Simulation summary

## Si dangling bond with three N back-bonds plus an added H atom near the interface between Si₃N₄ and the polar faces of GaN, a-Si₃N₄/GaN(0001̄) N-face, interface 2, 5.1 Å into the a-Si₃N₄
r²SCAN results
remark: one site in one model; shallow levels aren't counted; a lower structure may be missing; a form with H as a separate proton is probably lower
stable charge state q for EF anywhere in the GaN band gap: 0.00 e